First-principles data

compound; space group; system; functional; hole mass in HSE06, in the lightest direction [mₑ]; hole mass in HSE06, in the heaviest direction [mₑ]; assured density-of-states mass of the holes in HSE06 [mₑ]; complexity factor of the holes in HSE06; assured complexity factor of the holes in HSE06; least vertical distance from the holes' band to the next, near its edge, in HSE06 [eV]
Mg3ZnBeTe5; P1; carriers: holes; hybrid DFT (HSE06); 0.57; 0.84; 0.82; 1.3; 1.3; 0.03
Zn2Al2Te5; C2; carriers: holes; hybrid DFT (HSE06); 0.24; 1.29; 0.48; 1.2; 1.2; 0.09